Simulation summary

Crystal; System; Method; Remark; Energy of molecular adsorption, with negative values meaning bound [eV]
amorphous HfO₂ surface bearing 6.7 OH groups per nm²; "methoxo(methyl)bis(methylcyclopentadienyl)hafnium adsorbed on a full inhibitor layer of ethanol (bound by EtOH + OH* → C2H5O* + H2O; 5.9 per nm²), less one molecule per cell,, in-plane cell area 1.19 nm²"; optB88-vdW//r2SCAN+rVV10; "not checked against measurements; one patch of a glass that a learned potential made"; -1.23